crystal  symmetry  system  theory  remark  result
V4Ni5  I4/mmm, tetragonal  -  DFT (r2SCAN)  -  DOS within ~0.4 eV of E_F 1.135 states/eV per atom
2H epsilon-GaSe  -  chromium replacing gallium (site 1 of 2), 1 in 16  HSE06+D3(BJ)  doubtful: it includes the strain energy of another functional's geometry  substitution energy 1.53 eV
MoCo3Si4  R3, rhombohedral  -  DFT (PBEsol)  -  atomic volume 11.7 Å^3/atom
ordered Si1.5Ge0.5C3  Cm, monoclinic  -  MACE-MPA-0 (machine-learned potential)  -  bulk modulus B_0 179 GPa